DFT results

germanium nitride in P6₃/m, #176, structure type β-Si₃N₄, tensile axis ∥ [21̄1̄0], other σij = 0
functional: r2SCAN meta-GGA
tensile modulus at low strain: 212 GPa

zirconium nitride in Fm3̄m, #225, compression ∥ [111], all other σij = 0
functional: r2SCAN meta-GGA
tensile modulus at low strain: 327 GPa